DD-PBE0 on HSE06 geometries run on diamond cubic Si (space group Fd-3m), As_Si-Pt_Si pair, charge 0, spin 1/2, about Cs symmetry, nucleus: Si with 4 Si at 2.35 to 2.39 Å, 3.79 Å from the atom with the most spin, mean of 2 alike (remark: the isotropic part lacks core polarization) finished: ²⁹Si isotropic hyperfine coupling constant = -22.6 MHz, axial spin-dipolar term b of the ²⁹Si A-tensor (A∥ = a_iso + 2b) = -2.74 MHz